| Formula | Symmetry | Functional | Remark | Formation energy referenced to the P63mc phases of ZnO and CdO [meV/atom] |
|---|---|---|---|---|
| Zn2CdO3 | Cmc21 | CAM-B3LYP | doubtful: it includes the strain energy of another functional's geometry | 4.114 |